{"formula": "Sc substituting for one Ti atom at a depth of 2.2 Å in Ti(0001)", "xc": "rev-vdW-DF2", "remark": "magnetic, but relaxed without spin", "perpendicular height of scandium measured from the outermost atoms of the clean surface [Å]": -2.14, "Sc off-centering distance [Å]": 0.03, "nearest Sc–Ti separation [Å]": 2.82, "Sc Bader charge [e]": 0.91, "maximum host-atom displacement [Å]": 0.13}
{"formula": "one Sc atom filling a single Ti vacancy 4.7 Å beneath the Si-terminated (111) facet of TiSi₂ (C54)", "case": "axes a < b < c", "xc": "rev-vdW-DF2", "remark": "the clean surface is partly reconstructed", "perpendicular height of scandium measured from the outermost atoms of the clean surface [Å]": -4.67, "Sc off-centering distance [Å]": 0.02, "nearest Sc–Si separation [Å]": 2.60, "nearest Sc–Ti separation [Å]": 3.17, "Sc Bader charge [e]": 1.23, "maximum host-atom displacement [Å]": 0.09}